Computed values

1. hexagonal Ga2La in P6/mmm: PBE theoretical band gap 0.00 eV [experiment: band gap 0 eV (a metal, no gap)]
2. hexagonal Pd3Sr3GeP2 in P-62m: r²SCAN energy of formation -0.99 eV per atom
3. rhombohedral SbSiTe3 in R-3: r2SCAN+D4 density 5.40 g/cm³
4. β1-ThK2F6: r2SCAN+rVV10 net moment 0.00 μB per atom
5. trigonal Mg2SrP2 in P-3m1: r²SCAN electronic permittivity by r2SCAN 6.81
6. NaAlSe2 in I4/mcm: HSE06 theoretical band gap 3.22 eV
7. rhombohedral stannous phosphite (SnHPO3) in R3: r2SCAN+rVV10 net moment 0.00 μB per atom
8. cubic yttrium scandium gallium garnet (Y3Sc2Ga3O12) in Ia-3d: HSE06 theoretical band gap 5.51 eV
9. LiMgP in P4/nmm, temperature: 600, doping: 20: scattering in proportion to the density of states in r2SCAN with spin-orbit coupling Seebeck coefficient with 10²⁰ electrons per cm³ at 600 K, with scattering in proportion to the density of states -124 μV/K, Seebeck coefficient with 10²⁰ holes per cm³ at 600 K, with scattering in proportion to the density of states 252 μV/K
10. hexagonal PdSrSb in P-6m2: r2SCAN+rVV10 energy of formation -1.00 eV per atom
11. hexagonal samarium orthoarsenate (SmAsO4) in P6222, temperature: 300: Boltzmann equation in PET-OMat, on a structure that the potential relaxed and DFT didn't mean lattice thermal conductivity at 300 K by the Boltzmann equation in a learned potential 1.54 W/(m K), lattice thermal conductivity in its best direction at 300 K by the Boltzmann equation in a learned potential 2.40 W/(m K), lattice thermal conductivity in its worst direction at 300 K by the Boltzmann equation in a learned potential 1.11 W/(m K), ratio of the best direction's lattice thermal conductivity to the worst's at 300 K by the Boltzmann equation in a learned potential 2.17, mean lattice thermal conductivity with one isotope of each element at 300 K by the Boltzmann equation in a learned potential 1.56 W/(m K), mean width of the phonons, as a share of their frequency, at 300 K by the Boltzmann equation in a learned potential 5.2 %
12. rhombohedral WLa6O12 in R-3, temperature: 300: Boltzmann equation in PET-MAD, on a structure that the potential relaxed and DFT didn't share of the lattice thermal conductivity that is tunnelling between modes at 300 K by the Boltzmann equation in a learned potential 16 %, share of the heat-carrying phonons' scattering that is by four-phonon collisions at 300 K by the Boltzmann equation in a learned potential 4 %, free path beyond which half of the heat is carried at 300 K by the Boltzmann equation in a learned potential 26.4 nm
13. tetragonal Y5Ca2As5 in I4/mmm: r²SCAN density 4.40 g/cm³, cohesive energy 4.75 eV/atom
14. cubic double perovskite AlSr2SbO6: G0W0 with the Bethe-Salpeter equation (from r2SCAN) theoretical optical gap by G0W0 and the Bethe-Salpeter equation 4.76 eV, energy of the lowest direct exciton by G0W0 and the Bethe-Salpeter equation 4.76 eV, theoretical binding energy of the exciton that the optical gap counts 0.31 eV
15. LiAuIn4 in P4/nbm: r²SCAN net moment 0.00 μB per atom
16. Na4Mg5Se5Cl4 in Pmn21, no spin: r²SCAN density 2.64 g/cm³, cohesive energy 3.41 eV/atom
17. tetragonal CdHf in P4/nmm: r²SCAN net moment 0.00 μB per atom
18. cubic SnRhPa in F-43m: PBEsol, Reuss's bound at 300 K Reuss bulk modulus at 300 K by PBEsol 131.8 GPa
19. ScCoSi in Pnma: r²SCAN density 5.04 g/cm³, energy above competing phases -58 meV/atom, cohesive energy 5.26 eV/atom, states at Fermi level 0.33 per eV per atom
20. rhombohedral magnesium zirconium trioxide (MgZrO3) in R3c: r²SCAN (remark: without LO-TO splitting) top optical phonon 739 cm⁻¹
21. orthorhombic BeTi in Cmcm: r²SCAN density 3.64 g/cm³, cohesive energy 4.33 eV/atom, states at Fermi level 0.68 per eV per atom
22. monoclinic NbSbO4 in Cc: an independent-particle absorption spectrum (r2SCAN, shifted to HSE06's gap) (remark: by direct transitions alone, 0.22 eV above the indirect gap) photon energy at which absorption reaches 1 per μm 3.88 eV
23. trigonal Al2Pb2Te5 in P-3m1: r2SCAN+rVV10 theoretical least direct gap 0.71 eV
24. orthorhombic Ba3N4 in Immm: a learned potential, which relaxed it where DFT didn't volume, as a learned potential alone relaxes it 23.24 Å³ per atom, formation energy, as a learned potential alone relaxes it -0.467 eV per atom, energy above rivals, as a learned potential alone relaxes it 38 meV per atom